First-principles data

- Sr3ZnCuO5 (space group Imm2): MACE-MPA-0 (machine-learned potential) (remark: doubtful: the cell and its end members may not have kept one structure) enthalpy of mixing ΔH_mix from the Immm end members Sr₃Cu₂O₅ and Sr₃Zn₂O₅ -0.416 meV/atom